Simulation summary

crystal, symmetry, case, method, remark, E_vac − E_CBM (semilocal DFT) [eV], E_vac − E_VBM (semilocal DFT) [eV]
Be1 Cd1 P4 Si2(100) surface, I-4, -, r2SCAN, -, 3.97, 5.59
half-Heusler YPdSb, F-43m, (100) surface, r2SCAN+rVV10, -, 3.41, 3.69
Er2Sn2O7, Fd-3m, (110) surface, r2SCAN+rVV10, a learned potential puts a cut that couldn't be used 0.46 J/m² lower; 4f levels left out, 2.52, 6.08
rubidium bismuth niobium oxide RbBi5Nb4O18, Cm, (010) surface, r2SCAN+rVV10, from the mean of two faces 2.8 eV apart, 2.53, 5.66
Lu2 S1 Se2(011) surface, Immm, -, r2SCAN+rVV10, -, 4.61, 5.80
orthorhombic NdCrO3(121) surface, -, -, r2SCAN+U+rVV10, 4f levels left out, 2.76, 5.72
calcium indium oxide CaIn2O4, Fd-3m, (100) surface, r2SCAN+rVV10, -, 3.21, 5.83
Ba2 O6 Te1 Zn1(111) surface, Fm-3m, -, r2SCAN, -, 3.32, 5.01